Simulation summary

| formula | space group | system | theory | remark | result |
|---|---|---|---|---|---|
| hydroxylated monoclinic ZrO2(-111) surface (4.5 bridging OH/nm²) | - | C atom (in C5HF6O2; bonded to O and 2 C; one of 2 alike) of reacted hexafluoroacetylacetone (enol) (split into C5HF6O2 (on Zr) and H (on O)), coverage 0.75 per nm² | HSE06 ΔSCF on r²SCAN+rVV10 geometries | not checked against measurements; other products may be lower; less sure, as electrons probably drifted into a level that the hole pulls down | core-level C 1s binding-energy shift (relative to C bonded to O and 2 C in gaseous Hhfac, a mean over 2 such atoms) -1.58 eV |
| Os | P6_3/mmc | substrate-free layer, 1.08 nm thick, parallel to the (0001) plane, 5 atomic layers, with 7.7 O atoms/nm² adsorbed in an ordered layer on the top face, 300 K, current along [11-20], by projection on atomic spheres | r²SCAN | - | fraction of the ballistic conductance carried by the adsorbed O atoms 1.3 %; layer-resolved ballistic conductance fraction (layer 1 from the top) 21.1 %; layer-resolved ballistic conductance fraction (layer 2 from the top) 19.1 %; layer-resolved ballistic conductance fraction (layer 3 from the top) 17.2 %; layer-resolved ballistic conductance fraction (layer 4 from the top) 16.6 %; layer-resolved ballistic conductance fraction (layer 5 from the top) 24.7 % |
| metathesis reaction SiH3OCH3 + AlH3 → SiH4 + AlH2(CH3O) in the gas phase | - | - | transition-state theory with Eckart tunneling on ωB97M-V//ωB97X-D3(BJ) | not checked against measurements; overstated, as the saddle lies below the reactants | log₁₀ of the rate coefficient in cm³ molecule⁻¹ s⁻¹ at 100 °C in the high-pressure limit -9.3; log₁₀ of the rate coefficient in cm³ molecule⁻¹ s⁻¹ at 200 °C in the high-pressure limit -9.6; log₁₀ of the rate coefficient in cm³ molecule⁻¹ s⁻¹ at 300 °C in the high-pressure limit -10.0; log₁₀ of the rate coefficient in cm³ molecule⁻¹ s⁻¹ at 400 °C in the high-pressure limit -10.5 |
| wurtzite-phase Zn0.67Mg0.33O in which sulfur occupies 2.08% of the anion positions | - | stress-free, one quasi-random Zn32Mg16O47S cell, lowest unconstrained path found for polarization reversal in 48 formula units | PBEsol | not checked against measurements; its saddle is one of uniform reversal | energy barrier to polarisation reversal, ΔEb 70.2 meV per formula unit |
| FE Hf0.5Zr0.5O2(111) (Pca2_1) between (111)-oriented iridium plates with no voltage across them | - | 6 cation planes thick, ordered alloy, fcc Ir strained to fit the film, abrupt single-domain model, polarization counted from cubic fluorite, with 1/2 F added for each outermost cation at its top interface, polarized away from the top interface | r²SCAN+rVV10 | not checked against measurements | through-thickness electric field in the film (positive along P, negative against it) -0.2 MV/cm |
| second transition state in the aqueous cleavage of the Ti-O bond of Ti(OSiH3)2(OH)-OSiH3 (a cluster model of a silicate of Ti) by H2O2 (keeping its O-O bond) | - | 3 further explicit waters, etchant at 1 mol/L, a path on which the metal first binds the new group; at this point: 3 H transfers | ωB97M-V/SMD//B3LYP-D4 | - | WBI of the Ti–O bond to the leaving group 0.85; intrinsic atomic orbital partial charge on the central titanium atom 1.46 e; leaving O atom charge (IAO) -0.89 e |
| Cl/Ru(0001) penetration TS | - | 1.7 Cl atoms/nm², between its most stable site on the surface and that 2.15 to 4.3 Å deep | rev-vdW-DF2 | the saddle leads to a state with a displaced host atom | maximum atomic displacement d_max in the host 1.08 Å; lattice distortion energy of the host 5.28 eV |
| Ga dangling bond (backed by three N) after F addition, near the SiO2/GaN(1-100) interface | - | 0.7 Å into the GaN from interface 2 | HSE06 | one site in one model; the site was built around H, so may be tight; a lower structure may be missing; not checked against measurements | defect passivation energy with a reservoir of F2 molecules and a mid-gap Fermi level in GaN (negative for an exothermic reaction) -3.04 eV; HF-based passivation reaction energy with 1/2 H2 by-product (negative if exothermic), Fermi energy at mid-gap of GaN -0.14 eV |
| clean (100) surface of TiN | - | one impact of a neutral 50 eV Ar atom, incident at 55° from the normal, on a line that passes 1.00 Å from N at the top and 0.68 Å from Ti 0.2 Å below the top, slab at 0 K, depths below the host's highest atom, negative above it | r²SCAN molecular dynamics | one trajectory, not a mean | instantaneous separation r between the projectile and its nearest neighbour at 0.8 fs 4.23 Å; instantaneous separation r between the projectile and its nearest neighbour at 5 fs 3.91 Å; instantaneous separation r between the projectile and its nearest neighbour at 9.2 fs 3.58 Å; instantaneous separation r between the projectile and its nearest neighbour at 13.4 fs 3.18 Å; instantaneous separation r between the projectile and its nearest neighbour at 17.6 fs 2.79 Å; instantaneous separation r between the projectile and its nearest neighbour at 21.8 fs 2.52 Å |
| amorphous Ga-Zn oxide (Ga:Zn = 1:5) | - | Zn atom (bonded to 4 O; 3.54 Å from the defect) at interstitial H (charge -1; as a hydroxyl; nearest metals Zn at 2.4 Å, Zn at 2.6 Å, Zn at 2.7 Å, Zn at 2.7 Å and Zn at 2.7 Å) | LAK on r²SCAN geometries | such values missed their lab check; a learned potential made the glass; metals trap two of the electrons, and in HSE06 such forms are almost never as stable as charge +1; includes a lasting rearrangement of the glass | nuclear quadrupole coupling constant C_Q of ⁶⁷Zn 32.1 MHz |
| a free-standing (101) film of 6 cation layers cut from tetragonal (P42/nmc) ZrO2 | - | indexed on a 3.6 × 3.6 × 5.2 Å cell, bare, doped with 1 La for Zr and 1 F for O per 45 Å² cell, dopants in the outermost cation layer | PBEsol on r²SCAN+rVV10 geometries | not checked against measurements | La solution energy with hexagonal La2O3 and HF as sources and monoclinic ZrO2 and H2O as sinks -2.655 eV per La; change in vacuum-level discontinuity on dopant incorporation (surface near the dopants minus remote surface) -0.41 eV |
| the reaction Si2H6* → SiH3SiH2* + H* on Si-terminated IrSi(011) (axes b < a < c) precovered with 4.4 PF3 per nm² | - | 1.57 nm² cell | r²SCAN+rVV10//rev-vdW-DF2 | the same calculation in rev-vdW-DF2 missed its lab check on clean surfaces' barriers; the saddle has no imaginary mode on a rigid slab; any barrier to entering the layer is left out | apparent activation energy relative to the gas-phase reactant -0.31 eV |
| clean Rh(111) | - | band of the bend of CH bonded to two C and Rh (mixed with the C-C stretch of CH bonded to two C and Rh; the highest in wavenumber of 6 such; 2 modes per cell) at the reacting site after the step RuCp2 → Ru(C5H5)* + C5H5*, 1.0 nm² cell | rev-vdW-DF2 | not checked against measurements; the product may have lower forms | IIR per cell (E ⊥ surface) 0.0 km/mol |
| amorphous phase of InGaZnO4 (270 K/ps quench) | - | O atom (neighbours In at 2.05 Å (which has 5 O), Zn at 2.09 Å (5 O), In at 2.11 Å (5 O), In at 2.45 Å (6 O)), defect-free, quenched sample 6, 1 eV broadening, energy scale calibrated to ZnO's measured peak | r²SCAN with half a core hole | not checked against measurements; a learned potential made the glass | peak absorption cross section at the oxygen K edge (1st peak out of 3) 0.85 Mb; O K-edge XAS intensity at the top of peak 2 of 3 (as a cross section) 0.95 Mb; σ_abs at the 3rd of 3 O K-edge peaks 0.99 Mb |
| 2H-WS2 (P63/mmc) with Se on 6.25% of the S sites (2.3×10²¹ cm⁻³) | - | bulk layered crystal, periodic array of neutral dopants, at the undoped r2SCAN+rVV10 lattice | r²SCAN+rVV10 | not checked against measurements | average linear lattice strain if the cell were allowed to relax 0.336 %; c-axis lattice strain upon cell relaxation 0.549 %; lattice strain perpendicular to the c axis upon cell relaxation 0.229 %; linear lattice strain per unit dopant concentration 1.46 Å³; theoretical bandgap shift caused solely by the dopants' lattice strain 0.026 eV |
| clean (10-10) surface of β-Si3N4 | - | C atom (in C3H9Si; bonded to 3 H and Si; C-Si 1.86 Å; one of 2 alike) of reacted SiMe3Cl (split into C3H9Si (on N) and Cl (on Si)), coverage 0.76 per nm² | r²SCAN+rVV10 | other products may be lower | smallest bond length d(C–H) 1.09 Å; d_max(C–H) 1.10 Å; Δz above the uppermost heavy atom of the adsorbate-free surface 2.6 Å |
| (La, Ta) co-doped monoclinic HfO2 (P21/c) with 6.25% La and 6.25% Ta on the cation sites | - | clamped to the polar phase's (001) plane at 0% biaxial strain, in its own lowest orientation, one quasi-random Hf28La2Ta2O64 cell | r²SCAN+rVV10 | not checked against measurements | ΔE relative to the polar Pca2_1 film -18.6 meV per formula unit |
| gaseous MnCp(CO)(PF3) | - | name: carbonyl(cyclopentadienyl)(trifluorophosphine)manganese | binary-encounter-Bethe (BEB) theory on Hartree-Fock orbitals with an ωB97M-V threshold | not checked against measurements; a ground state's spin is unsure | k_ion (Maxwellian electrons, kBT = 2 eV) 7.7e-16 m³/s; k_ion (Maxwellian electrons, kBT = 3 eV) 4.4e-15 m³/s; k_ion (Maxwellian electrons, kBT = 5 eV) 2.4e-14 m³/s; k_ion (Maxwellian electrons, kBT = 10 eV) 1.2e-13 m³/s |
| Cl2 adsorbed on bare Si0.5Ge0.5(100), with buckled dimers (p(2×2)) | - | coverage 0.82 per nm², reacted: split into 2 × Cl (on Si), 1 Cl-Cl bond opened | ωB97M-V//r²SCAN+rVV10 | the same calculation in r2SCAN+rVV10 missed its lab check; one random arrangement of the alloy | reactive adsorption energy from the gas (negative if exothermic) -5.21 eV |
| gas-phase ion-pair formation e⁻ + SeMe(NiPr2) → SeMe⁻ + NiPr2⁺ (rearranged) + e⁻ | - | - | PBE0-D3(BJ)//ωB97X-D3(BJ) | not checked against measurements | Eth (thermochemical, 0 K) 4.91 eV |
| layered hexagonal (held flat) AlN with Be on 16.7% of the cation sites and Si on 16.7% of the cation sites | - | stress-free, one quasi-random Al32Be8Si8N48 cell | r²SCAN+rVV10 | - | effective coordination number of N 4.2; average bond length of N 1.876 Å |
| a-In2O3 | - | reaction In-O + H2 → In-H + H-O of one molecule with one In-O bond, mean over 3 typical bonds | r²SCAN+rVV10 | barely checked against measurements; a learned potential made the glass; probably about 0.2 eV too low, to judge by coupled cluster on molecules; the search is unsure in glasses with a metal; reducing the cations instead may be far more favourable | transition-state energy relative to the gas-phase molecule and pristine glass 1.75 eV |
| hydroxylated α-cristobalite SiO2(101) (single silanols, 4.9 OH/nm²) | - | surface O atom (bonded to Si, and to Ni of the adsorbate; accepting an H bond from O; level with the adsorbate-free surface's top heavy atom) beside the adsorbed product of the step O-Ni(C5H5)* + H2S → O-Ni(SH)* + CpH (earlier: NiCp2 binds at O-H and loses Cp as CpH), coverage 0.61 per nm² | PBEsol ΔSCF on r²SCAN+rVV10 geometries | its lab check passed, but had no case like this; the product may have lower forms | O 1s core ionization energy (relative to the vacuum level of the surface with no adsorbate, calibrated using one experimental peak) 536.81 eV; O 1s core-level shift with respect to the substrate line -1.14 eV |
| Al8Mo3 | C2/m | complex of interstitial O and the Al vacancy, vacancy on the 4i Al site whose nearest neighbor is Al at 2.68 Å, cell with β = 101° | r²SCAN | not checked against measurements | ΔEf relative to the most stable O site (Al-rich limit set by E_f = 0 for a native defect) 3.08 eV; ΔEf relative to the most stable O site (Mo-rich limit set by E_f = 0 for a native defect) 0.53 eV; defect formation energy relative to the lowest-energy O site, with chemical potentials halfway between their extremes 1.17 eV |
| hydroxylated monoclinic HfO2(001) surface (7.6 bridging OH/nm²) | - | F atom (bonded to Si; F-Si 1.59 Å; one of 2 alike) of intact adsorbed SiF4, coverage 0.95 per nm² | HSE06 ΔSCF on r²SCAN+rVV10 geometries | its lab check passed, but had no case like this | F 1s core ionization energy (relative to the vacuum level of the surface with no adsorbate, calibrated using one experimental peak) 691.24 eV |
| hydroxylated anatase TiO2(001) with 4.7 terminal OH/nm² | - | reaction OH* + H2O2 → OOH* + H2O (surface group's replacement), 1.28 nm² cell | transition-state theory on r²SCAN+rVV10 | not checked against measurements; a higher saddle may lie on the way; the products lie above the transition state | log10 of the rate constant in s⁻¹ from the adsorbed state at 400 °C 9.3 |
| SiO2/Si0.75Ge0.25(110) system with the in-plane lattice parameter fixed to that of Si | - | Si atom (bonded to 1 F at 1.60 Å and 3 Si at 2.34 to 2.36 Å; bonded to the added F; 0.8 Å into the Si0.75Ge0.25 from the interface) at a Si dangling bond (backed by three Si, a centre of the Pb family) with added F (charge 0; 0.1 Å into the Si0.75Ge0.25 from the interface) in a stack | r²SCAN ΔSCF on HSE06 geometries | atoms' shifts narrowly missed their lab check; one small model of the interface; the frozen core made Si's shifts 12% too large in test molecules | ΔEB(Si 2p) relative to the same atom in the defect-free system 1.01 eV |
| atomic N adsorbed on InP(100)-(2×2), ending in P dimers with one H each | - | coverage 0.72 per nm² | rev-vdW-DF2//r²SCAN+rVV10 | not checked against measurements; at best metastable, as a reacted form is lower in r2SCAN+rVV10 | binding energy to the surface (negative if bound) -4.23 eV; adsorption energy E_ads, with ½ E(N2) as the adsorbate reference 0.93 eV |
| surface step N2H4* + I* → NH2NH* + HI* on an Mo(110) slab carrying 5.3 preadsorbed I atoms per nm² | - | 1.12 nm² cell | harmonic transition-state theory on r²SCAN+rVV10//rev-vdW-DF2 | the same calculation in rev-vdW-DF2 missed its lab check on clean surfaces' barriers; the layer rearranges into a higher form than its reference, and a lower one may exist; the barrier may be too high, as the path starts above the reactants' lowest state | log10 of the forward rate constant in s⁻¹ at 200 °C, per site at unit coverages -5.0; log10 of the forward rate constant in s⁻¹ at 300 °C, per site at unit coverages -1.8; log10 of the forward rate constant in s⁻¹ at 400 °C, per site at unit coverages 0.5 |
| diamond-cubic Ge | Fd-3m | Ga on Ge's site next to a vacancy of Ge, at the measured lattice, charge -2, spin 1/2, about Cs symmetry, nucleus: Ge with 3 Ge at 2.49 to 2.52 Å, with the most spin, mean of 2 alike | HSE06 | probably depends on the cell's size; sensitive to the k-mesh; the isotropic part lacks core polarization | ⁷³Ge isotropic HF parameter a -163 MHz; uniaxial part (A∥ − A_iso)/2 of the Ge-73 hyperfine tensor -7.22 MHz |
| amorphous oxide of Ga and Zn in the atomic ratio 2:1 | - | O atom (bonded to 2 Ga and 2 Zn; 3.86 Å from the defect) at an O vacancy holding one H (charge +1; as H on metal; the missing O was bonded to 2 Ga and 1 Zn; nearest metals Ga at 1.7 Å, Zn at 2.0 Å, Ga at 2.5 Å, Zn at 2.9 Å and Ga at 3.1 Å) | HSE06 on r²SCAN geometries | such values missed their lab check; a learned potential made the glass; includes a lasting rearrangement of the glass | ¹⁷O quadrupolar coupling constant C_Q 2.97 MHz |
| insertion reaction VOCl3 + SiF2 → VO(SiClF2)Cl2 in the gas phase | - | - | ωB97M-V//ωB97X-D3(BJ) | - | Eckart tunneling correction factor for the highest transition state at 100 °C 1; Eckart tunneling correction factor for the highest transition state at 200 °C 1; Eckart tunneling correction factor for the highest transition state at 300 °C 1; Eckart tunneling correction factor for the highest transition state at 400 °C 1 |